Within r2SCAN + Landauer transport, Co substituting for Ru at the Σ3 (111)[1-10] symmetric tilt grain boundary in CsCl-type RuAl (3.24 solute atoms/nm²) (remark: this method missed its lab check on pure metals' clean boundaries; the functionals differ widely on the added resistance; what a magnetic solute adds depends strongly on the functional; the functionals differ on the solute's moment; may not be converged) is found to have a RA_↑ of 2.62 fΩ m² and a spin-down channel area-specific resistance of 3.85 fΩ m².

Within LDA + Landauer transport, Ru-doped Σ5 (210)[001] symmetric tilt grain boundary in fcc Cu (substitutional at Cu site, 3.5 solute atoms/nm²) (remark: the same calculation in r2SCAN missed its lab check on pure metals' clean boundaries; what a magnetic solute adds depends strongly on the functional; the functionals differ on the solute's moment; may not be converged; its magnetic state is unsure) is found to have a RA_↑ of 1.07 fΩ m² and a spin-down channel area-specific resistance of 1.07 fΩ m².

Within PBEsol + Landauer transport, the Σ13 (31-40)[0001] symmetric tilt grain boundary in hcp Ti (remark: the same calculation in r2SCAN missed its lab check; a lower structure may exist; its magnetic state is unsure) is found to have a RA_↑ of 4.56 fΩ m² and a spin-down channel area-specific resistance of 4.56 fΩ m².

the bcc Mo(110)/O (35.6 atoms/nm²)/bcc Mo(110) interface (from bottom to top, no twist between close-packed directions) was studied in LDA + Landauer transport (remark: the same calculation in r2SCAN missed its lab check on sharp joins of pure metals; an idealized interface; its magnetic state is unsure; a lower structure may exist), where its RA_↑ equals 15.0 fΩ m² and its spin-down channel area-specific resistance equals 13.6 fΩ m².

Co in fcc Rh (at the Σ7 (321)[-111] STGB) (substitutional at Rh site, 3.7 solute atoms/nm²) was studied in r2SCAN + Landauer transport (remark: this method missed its lab check on pure metals' clean boundaries; what a magnetic solute adds depends strongly on the functional; may not be converged), where its RA_↑ equals 0.903 fΩ m² and its spin-down channel area-specific resistance equals 1.03 fΩ m².

Within PBEsol + Landauer transport, Mn substituting for Al at the Σ3 (112)[1-10] symmetric tilt grain boundary in CsCl-type NiAl (4.98 solute atoms/nm²) (remark: the same calculation in r2SCAN missed its lab check on pure metals' clean boundaries; what a magnetic solute adds depends strongly on the functional; may not be converged) is found to have a RA_↑ of 0.764 fΩ m² and a spin-down channel area-specific resistance of 1.43 fΩ m².

the Σ5 (430)/(100)[001] asymmetric tilt grain boundary in fluorite CoSi2 was studied in PBEsol + Landauer transport (remark: the same calculation in r2SCAN missed its lab check on pure metals' clean boundaries; its magnetic state is unsure), where its RA_↑ equals 4.99 fΩ m² and its spin-down channel area-specific resistance equals 5.04 fΩ m².

the Σ19 (116)[1-10] symmetric tilt grain boundary in bcc V was studied in PBEsol + Landauer transport (remark: the same calculation in r2SCAN missed its lab check; its magnetic state is unsure), where its RA_↑ equals 1.15 fΩ m² and its spin-down channel area-specific resistance equals 1.15 fΩ m².

Within PBEsol + Landauer transport, the bcc W(110) / L10 TiAl(101) junction (ordered bottom → top, 12:6 lateral supercell, strained ≤2.4%, close-packed directions in parallel) (remark: the same calculation in r2SCAN missed its lab check on sharp joins of pure metals; an idealized interface; its magnetic state is unsure) is found to have a RA_↑ of 3.21 fΩ m² and a spin-down channel area-specific resistance of 3.21 fΩ m².

the Mn-doped (11-21)[1-100] symmetric tilt grain boundary in hcp Ru (substitutional at Ru site, 2.39 solute atoms/nm²) was studied in PBEsol + Landauer transport (remark: the same calculation in r2SCAN missed its lab check on pure metals' clean boundaries; the functionals differ widely on the added resistance; what a magnetic solute adds depends strongly on the functional; may not be converged), where its RA_↑ equals 0.862 fΩ m² and its spin-down channel area-specific resistance equals 0.921 fΩ m².

Mn-doped Σ5 (210)[001] symmetric tilt grain boundary in fcc Ir (substitutional at Ir site, 6.05 solute atoms/nm²) was studied in PBEsol + Landauer transport (remark: the same calculation in r2SCAN missed its lab check on pure metals' clean boundaries; what a magnetic solute adds depends strongly on the functional; may not be converged), where its RA_↑ equals 1.36 fΩ m² and its spin-down channel area-specific resistance equals 1.58 fΩ m².

Within LDA + Landauer transport, the bcc Mo(110) / 29 O atoms per nm² / hcp Ru(0001) junction (from bottom to top, interface supercell of 14:15 surface cells, strain no more than 1.4%, close-packed rows 11° off those of the crystal before) (remark: the same calculation in r2SCAN missed its lab check on sharp joins of pure metals; an idealized interface; its magnetic state is unsure; a lower structure may exist) is found to have a RA_↑ of 12.6 fΩ m² and a spin-down channel area-specific resistance of 12.6 fΩ m².